Calculated properties

Within GGA-PBE, H2PbMoO6 (space group R-3) is found to have an effective mass of electrons of 0.68 m_0. Within GGA-PBE, a 2D sheet of P (biaxially strained in plane by -0.8%) is found to have an energy difference ΔE with respect to the unstrained lattice of 1.322 meV per atom and an average in-plane stress σ2D (+ tensile, − compressive) of -0.677 N/m. tetragonal Pb3Hf2O7 (space group No. 139) was studied in SevenNet-l3i5 (machine-learned potential) (remark: without LO-TO splitting), where its highest Γ-point phonon frequency equals 665 cm^-1. ReO3-type AlF3 (+2% biaxial strain parallel to (001)) was studied in r2SCAN+D3(BJ), where its effective mass of electrons equals 0.55 m_0.